Compound  Symmetry  System  Method  Remark  Result  lab value
orthorhombic Al3CuRu2  Pmma  -  PET-OMAD-S (machine-learned potential)  -  lowest optical phonon at the zone centre (negative if imaginary) 45.25 cm⁻¹  -
monoclinic AgCu4  C2/m  Fe substituting for Cu, 1 in 24  GGA-PBEsol  -  density of states within about 0.4 eV of the Fermi level 0.362 states/eV per atom; spin polarisation near the Fermi level -21.51 %; net spin moment of the cell 2.664 μB; largest spin moment on one atom 2.755 μB  -
H2CoO2  P-3m1  sheet, 1 layer  LDA  -  net moment 0.60 μB per atom  -
(10-10) hexagonal InNSc2 surface  P63/mmc  8.4 Å film  PET-MAD-S 1.6 (machine-learned potential)  -  surface energy 1.74 J/m²  -
tetragonal AuPtTi  I4mm  -  HSE  -  theoretical band gap 0.00 eV  -
(010) monoclinic Br3CsPd surface  C2/m  16.1 Å film  r²SCAN  -  electron affinity 4.83 eV  -
(111) cubic In3Yb surface  Pm-3m  7.9 Å film  HSE  -  density of states within about 0.2 eV of the Fermi level 0.499 states/eV per atom  -
Ti3Cu4  I4/mmm  Mg substituting for Ti (10-fold site), 1 in 15  HSE  doubtful: it includes the strain energy of another functional's geometry  substitution energy 0.43 eV  -
CdSiP2  I-42d  -  HISS  -  hole mass (harmonic mean over directions) 0.320 m_e  hole mass = 0.7 m_e (chalcopyrite)
Ni2TlSe2  I4/mmm  (101) surface, 3.7 Å film  rVV10  -  work function 4.56 eV  -
tetragonal Al2Pd5U  I4/mmm  -  GGA-PBEsol  -  density of states within about 0.4 eV of the Fermi level 0.991 states/eV per atom; spin polarisation near the Fermi level 74.77 %; largest spin moment on one atom 1.914 μB  -
Zr12Ir2Te3Se  P-6  -  SOGGA  doubtful: it includes the strain energy of another functional's geometry  energy of formation -0.78 eV per atom  -